First-principles data

| compound | functional | result |
|---|---|---|
| YCuS2 (100)/Ge (100) interface | r2SCAN+rVV10 | smallest cross-interface atomic separation 2.37 Å; dipole-induced potential shift at the interface -0.357 eV |
| Mn2Au (001)/CdTe (100) interface | r2SCAN+rVV10 | smallest cross-interface atomic separation 2.67 Å; dipole-induced potential shift at the interface -1.38 eV |
| W2C (010)/BaSi2O5 (100) interface | r2SCAN+rVV10 | smallest cross-interface atomic separation 2.10 Å |
| WB (001)/rhombohedral MoS2 (0001) interface | r2SCAN+rVV10 | smallest cross-interface atomic separation 2.49 Å; dipole-induced potential shift at the interface -0.0755 eV |
| TaNi3 (100)/hexagonal BN (0001) interface, coincidence cell 2 | r2SCAN+rVV10 | smallest cross-interface atomic separation 2.15 Å; dipole-induced potential shift at the interface 1.64 eV |
| P63/mmc VP(10-10) on I-42d ZnSnSb2(100) | r2SCAN+rVV10 | smallest cross-interface atomic separation 2.38 Å; dipole-induced potential shift at the interface 0.502 eV |
| Cmcm NiB(111) on F-43m AlP(110) | r2SCAN+rVV10 | smallest cross-interface atomic separation 2.01 Å; dipole-induced potential shift at the interface 0.734 eV |
| TaMoN (001)/KMgF3 (100) interface | r2SCAN+rVV10 | smallest cross-interface atomic separation 2.36 Å; dipole-induced potential shift at the interface 0.567 eV |